Calculated properties

| compound | symmetry | system | method | remark | result |
|---|---|---|---|---|---|
| rock-salt ZrN | Fm-3m | Ti substituting for Zr, 1 in 16 | PBE | doubtful: the k-mesh, or the interpolation on it, may be too coarse | average DOS within approximately ±0.4 eV of the Fermi level 0.316 states/eV per atom |
| fcc In | - | neutral hydrogen interstitial defect (H_{i}), 27-atom cell | PBEsol | - | average DOS within approximately ±0.4 eV of the Fermi level 0.449 states/eV per atom |
| ReWMo2O12 | I4mm, #107 | - | r2SCAN | - | average DOS within approximately ±0.4 eV of the Fermi level 0.136 states/eV per atom |
| TiN | P63/mmc, #194 | neutral titanium monovacancy (V_{Ti}), 36-atom cell | SCAN | - | average DOS within approximately ±0.4 eV of the Fermi level 0.333 states/eV per atom |
| TiZrN2 | P4/mmm, #123 | neutral hydrogen interstitial defect (H_{i}), 32-atom cell | PBE | - | average DOS within approximately ±0.4 eV of the Fermi level 0.411 states/eV per atom |
| WTiCAl | R3m, #160 | neutral titanium monovacancy (V_{Ti}), 28-atom cell | RPBE | - | average DOS within approximately ±0.4 eV of the Fermi level 0.466 states/eV per atom |
| Hf2ZrCN2 | I4mm, #107 | titanium atom occupying a hafnium lattice site (Ti_{Hf}) (next to 1 C and 5 N), 25% Ti | LDA | - | average DOS within approximately ±0.4 eV of the Fermi level 0.289 states/eV per atom |
| Ir4Mn3Al | Im-3m, #229 | - | PBEsol | - | average DOS within approximately ±0.4 eV of the Fermi level 0.611 states/eV per atom; near-EF spin polarization 65.53 %; largest local spin magnetic moment μ_spin 3.300 Bohr magnetons |